First-principles data

1. α-cristobalite SiO2(101) with 4.9 single silanols per nm², gain peak (mostly the antisymmetric C-H stretch of CH3 bonded to N; the lower in wavenumber of 2 such) in the infrared difference spectrum (after less before, reacting groups only, field normal to the surface, 20 cm-1 line width) of the step O-H* + HfCp(NMe2)3 → O-Hf(C5H5)(NMe2)2* + HNMe2, 1.6 nm² cell: r²SCAN+rVV10 (remark: such values missed their lab check in r2SCAN+rVV10; the product may have lower forms) harmonic vibrational wavenumber ν̃ 2992 cm^-1
2. diamond cubic elemental silicon, Te–Cl defect pair (Te_{Si}–Cl_{i}), charge +1, C1 but nearly Cs symmetry, local vibrational mode: the only one, mainly a stretch of Si-Cl: RPBE at r²SCAN's lattice (remark: may depend on the cell's size and k-points) ω_harm 527 cm^-1